Computed values

Compound, Symmetry, Case, Method, Remark, Result
gaseous AlH(tBu), -, name: (tert-butyl)hydridoaluminium, binary-encounter-Bethe (BEB) theory on Hartree-Fock orbitals with an ωB97M-V threshold, not checked against measurements, "kiz (Maxwellian, Te = 2 eV) 9.6e-16 m³/s; kiz (Maxwellian, Te = 3 eV) 5.1e-15 m³/s; kiz (Maxwellian, Te = 5 eV) 2.6e-14 m³/s; kiz (Maxwellian, Te = 10 eV) 1.2e-13 m³/s"
alpha-As2Te3, C2/m, interstitial Na, DD-RSH-CAM, this charge state isn't settled, distance between Na and its nearest neighbor Te in the +1 charge state 2.98 Å; distance between Na and its nearest neighbor As in the -1 charge state 2.76 Å
"hydroxylated monoclinic ZrO2(-111), with 4.5 bridging OH per nm², carrying the product of MoCl5 → MoCl4* + Cl*", -, "H2 adsorbed, 1.33 nm² cell", transition-state theory on optB88-vdW//r2SCAN+rVV10, not checked against measurements; the precursor's own reaction is doubtful; the reference surface relaxed to a lower form, log10 k_des (k_des in s⁻¹) for desorption of the intact molecule at 150 °C 12.9; log10 k_des (k_des in s⁻¹) for desorption of the intact molecule at 250 °C 13.0; log10 k_des (k_des in s⁻¹) for desorption of the intact molecule at 350 °C 13.0; log10 k_des (k_des in s⁻¹) for desorption of the intact molecule at 450 °C 13.1
gaseous Si(NMe2)2(OEt), -, name: bis(dimethylamido)(ethoxo)silicon, binary-encounter-Bethe (BEB) theory on Hartree-Fock orbitals with an ωB97M-V threshold, not checked against measurements, 50 eV total electron ionisation (EI) cross-section 23.2 Å²; 70 eV total electron ionisation (EI) cross-section 24.9 Å²; 100 eV total electron ionisation (EI) cross-section 24.4 Å²; 200 eV total electron ionisation (EI) cross-section 19.6 Å²; 500 eV total electron ionisation (EI) cross-section 11.5 Å²; 1000 eV total electron ionisation (EI) cross-section 7.00 Å²
bare Mo(110) slab, -, "surface Mo atom (bonded to 10 Mo, and to Ru of the adsorbate; 0.1 Å above the adsorbate-free surface's top heavy atom) beside intact adsorbed (2,4-dimethylpentadienyl)(ethylcyclopentadienyl)ruthenium, coverage 0.89 per nm²", r2SCAN on r2SCAN+rVV10 geometries, "partly dissociated, with a bond stretched by over 18%", "initial-state Bader charge of Mo (no core hole) 0.07 e; final-state Bader charge of Mo, including the core-hole charge -0.35 e"
the gas-phase dissociative electron attachment e⁻ + Zr(OMe)3 → Zr(OMe)2 + OCH3⁻, -, -, PBE0-D3(BJ)//ωB97X-D3(BJ), not checked against measurements; a ground state's spin is unsure, 0 K thermochemical limit for the reaction 3.65 eV
gas-phase reaction Ta(NEtMe)5 + H2S → Ta(NEtMe)4(SH) + HNEtMe, -, -, PBE0-D3(BJ), -, "magnitude of the imaginary vibrational frequency at the first-order saddle point 560 cm^-1; r‡(S···H), breaking 1.503 Å; r‡(Ta···N), breaking 2.170 Å; TS N-H bond distance (bond being made) 1.536 Å; TS Ta-S bond distance (bond being made) 3.087 Å"
"rock salt-type AlN:Sr,Sn (4.17% Sr, 4.17% Sn, relative to all cations)", -, "stress-free, one quasi-random Al44Sr2Sn2N48 cell", r2SCAN meta-GGA, the same calculation in r2SCAN+rVV10 missed its lab check, E − Ewz 445.9 meV per formula unit